A Cl atom (in Cl4W; bonded to W) of the adsorbed product of the step WCl5 → WCl4* + Cl* on clean Ir(111) (adsorbate coverage of 0.98 per nm²) was studied in r²SCAN+rVV10 (remark: the product may have lower forms), where its bond length Cl-W equals 2.28 Å and its height above the adsorbate-free surface's top heavy atom equals 3.9 Å.